Calculated properties

According to r2SCAN with spin–orbit coupling, C6H2N6O2 (P21/c) has a SOC-induced valence-band spin splitting of 0.00 meV, a k-linear spin-splitting coefficient of the valence band of 0.00 eV Å, a conduction-band spin splitting Δc of 0.00 meV and a conduction-band spin-splitting coefficient α of 0.00 eV Å.